Computed values

We ran DFT-r2SCAN on the V_Ti–O complex in TiSi2 [No. 70] (O in 2-fold Si coordination) and found that its shortest O-Si distance is 1.72 Å and its distance of O from the nearest ideal Ti site (a vacated one) is 1.46 Å.
We ran DFT-r2SCAN on O at the asymmetric 60° grain boundary (-9 3 4)/(-5 -1 20) in C11b MoSi2 (lowest-energy structure located, 3.32 solutes per nm²) (remark: the solute changed the boundary's structure; a lower structure may exist) and found that its shortest O-Si distance is 1.67 Å, its mean Bader charge of the O solute atoms is -1.59 e and its mean Voronoi volume of the O solute atoms is 12.1 Å³.
When interstitial O in Pd2Si [P-62m] (most stable site, O next to 2 Si, host Si displaced off the lattice sites) is calculated with DFT-r2SCAN, the shortest O-Si distance is 1.68 Å, the distance of O from the nearest ideal Si site (an occupied one) is 1.08 Å and the distance of O from the nearest vacated Si site is 2.5 Å.
When an O interstitial defect (O_i) in RhSi [No. 62] (energetically preferred site, O with 3 Si and 1 Rh neighbors) is calculated with DFT-r2SCAN, the shortest O-Si distance is 1.73 Å, the shortest O-Rh distance is 2.04 Å and the distance of O from the nearest ideal Si site is 1.21 Å.